First-principles data

crystal  case  functional  remark  stable charge state q at EF = EV (amorphous InGa3Zn2O8) [e]  defect charge state with the Fermi level at the conduction band edge of amorphous InGa3Zn2O8 [e]
an O vacancy with added N near the interface of amorphous Al2O3 on amorphous InGa3Zn2O8  0.3 Å into the amorphous InGa3Zn2O8 from interface 1  DFT-HSE06  one site in one model; shallow levels aren't counted; a nearby site is lower; a lower state of another sort isn't counted; includes a wider rearrangement of the stack  4  -1
O vacancy in the vicinity of the a-InGa3Zn2O8/a-HfO2 interface  2.5 Å deep in a-InGa3Zn2O8, measured from interface 1  TASK  one site in one model; shallow levels aren't counted; includes a wider rearrangement of the stack; a lower structure may be missing  2  0.00